Computed values

compound & space group & functional & result \\
\hline
trigonal Sr3Th6Sn2Bi3Sb4 & P31m & r²SCAN+rVV10 & enthalpy of formation -1.01 eV atom⁻¹ \\
tetragonal RaSiN2 & I-42d & r²SCAN+D4 & ρ 7.79 g/cm3 \\